rev-vdW-DF2 predicts that the reaction C2H2* + O* → CHC* + OH* on Rh(111) (remark: not checked against measurements) has a reaction energy with each species adsorbed separately of 0.56 eV. r2SCAN meta-GGA predicts that the As–B complex (As_Si–B_Si) in α-quartz silicon dioxide (P3_221) (charge 0, C1 symmetry, local vibrational mode: the 2nd highest of 3, in a phonon gap) (remark: the structure may be metastable in r2SCAN) has a normalized kinetic energy distribution (KED) weight in the mode for a neighboring O atom 1.73 Å away from the defect's B of 0.47, a kinetic energy distribution (KED) fraction for the B atom in the defect of 0.14, a fractional contribution to the mode kinetic energy from a Si atom in the neighbourhood of the defect of 0.12, a fractional contribution to the mode kinetic energy from an As atom in the neighbourhood of the defect of 0.11 and a normalized kinetic energy distribution (KED) weight in the mode for a neighboring O atom 1.42 Å away from the defect's B of 0.09. ωB97M-V//ωB97X-D3(BJ) gives the gas-phase Cl-loss channel [MoF3Cl2]⁺ → [MoF3Cl]⁺ + Cl (remark: not checked against measurements) a dissociation energy (T = 0 K) of 1.98 eV. LAK on r2SCAN geometries gives an O atom (bonded to 1 In, 1 Ga and 2 Zn; 3.07 Å from the defect) at interstitial H (charge -1; as a hydroxyl; nearest metals Ga at 2.5 Å, Zn at 2.7 Å, In at 2.7 Å, Zn at 3.1 Å and In at 3.2 Å) in In-Ga-Zn oxide (amorphous, 4:1:1 metal atomic ratio) (remark: such values missed their lab check; a learned potential made the glass; it may ionize in a larger cell; metals trap two of the electrons, and in HSE06 such forms are almost never as stable as charge +1) a ¹⁷O quadrupole coupling C_Q (eQV_zz/h) of 3.76 MHz. scalar-relativistic Hartree-Fock predicts that the Se–Au pair (neutral atoms, isolated) (lowest-lying state found, classical elastic scattering, repulsive part of the interaction, vs. relative kinetic energy) (remark: not checked against measurements) has a momentum-transport cross section for collisions at 100 eV of 4.90 Å², a momentum-transport cross section for collisions at 300 eV of 3.22 Å², a momentum-transport cross section for collisions at 1000 eV of 1.84 Å² and a momentum-transport cross section for collisions at 3000 eV of 1.01 Å². PBEsol on rescaled r2SCAN geometries (VASP) predicts that germanium replacing carbon at the intrinsic stacking fault on the (111) plane in C (carbon) (Fd-3m) (q = 0) (remark: not checked against measurements) has an E_seg at the site nearest the fault plane, negative for binding of -0.486 eV. scalar-relativistic PBE0 predicts that an isolated pair of neutral Mg and Ba atoms (lowest electronic state found, classical scattering by the repulsive part of the potential, by centre-of-mass energy) (remark: not checked against measurements) has a momentum-transport cross section for collisions at 100 eV of 4.39 Å², a momentum-transport cross section for collisions at 300 eV of 2.40 Å², a momentum-transport cross section for collisions at 1000 eV of 1.19 Å² and a momentum-transport cross section for collisions at 3000 eV of 0.557 Å². HSE06 on r2SCAN geometries predicts that an O atom (neighbours Ga at 1.85 Å (which has 3 O), Ga at 1.93 Å (4 O), Ga at 2.04 Å (5 O); 2.67 Å from the defect) at an O vacancy (charge +1; the missing O was bonded to 3 Ga; nearest metals Ga at 1.7 Å, Ga at 1.8 Å, Ga at 2.3 Å, Ga at 2.7 Å and Ga at 3.4 Å) in amorphous indium-gallium oxide (1:5 In:Ga) (remark: not checked against measurements; a learned potential made the glass; the structure isn't a minimum in HSE06; this form is never the stable one in HSE06) has an oxygen-17 isotropic hyperfine coupling (HFC) of -59.6 MHz, an oxygen-17 principal hyperfine parameter A of smallest magnitude of -43.4 MHz, a principal value of A(¹⁷O) with the second-largest magnitude of -44.8 MHz and a largest-magnitude principal value of the ¹⁷O hyperfine tensor of -90.7 MHz. B3LYP-D4/C-PCM with 12 explicit outer waters gives the monoanion [VO2(C2O4)(H2O)]⁻ in water solution (trigonal bipyramidal, singlet, ligand bound by 2 carboxyl O; ligand, in any protonation state: oxalate) a V–O(ligand carboxyl) bond distance (mean) of 2.003 angstrom, a mean V–oxo bond distance of 1.620 angstrom, an average V–O_w bond distance of 1.989 angstrom, a n_HB donated to outer-shell waters of 2 and a no. of H-bonds accepted from outer H₂O of 8. scalar-relativistic r2SCAN gives an isolated pair of neutral Mo and Pd atoms (lowest electronic state found) an energy of the highest occupied orbital at an internuclear distance of 1.3 Å of -3.69 eV, an energy of the highest occupied orbital at an internuclear distance of 1.4 Å of -3.75 eV, an energy of the highest occupied orbital at an internuclear distance of 1.5 Å of -3.81 eV, an energy of the highest occupied orbital at an internuclear distance of 1.6 Å of -3.99 eV, an energy of the highest occupied orbital at an internuclear distance of 1.8 Å of -3.65 eV and an energy of the highest occupied orbital at an internuclear distance of 2 Å of -4.11 eV. ωB97M-V/SMD//B3LYP-D4 gives the NH2O⁻-induced splitting of the Si–N bond of the water-solvated silicon nitride cluster SiF3-NHSiH3 (3 additional explicit water molecules, 1 M etchant, associative mechanism) (remark: this method missed its lab check) an Int3 adduct free energy vs. free reactants (25 °C) of -35.2 kJ mol⁻¹, a ΔG_IM4 relative to the sum of the isolated reactants (adduct, T = 25 °C) of -51.3 kJ mol⁻¹, a free energy of intermediate 5 (adduct) at 25 °C with respect to the separated reactants of -85.6 kJ mol⁻¹ and a Gibbs free energy of the product complex relative to the separated reactants at 25 °C of -90.2 kJ mol⁻¹. LAK on r2SCAN geometries predicts that a Zn atom (bonded to 4 O; 3.19 Å from the defect) at an O vacancy (charge 0; the missing O was bonded to 4 Zn; nearest metals Zn at 1.5 Å, Zn at 1.8 Å, Zn at 2.0 Å, Zn at 2.4 Å and Zn at 3.2 Å) in amorphous In-Zn oxide (In:Zn = 1:5) (remark: such values missed their lab check; a learned potential made the glass) has a ⁶⁷Zn NMR quadrupolar coupling parameter C_Q of 15.0 MHz.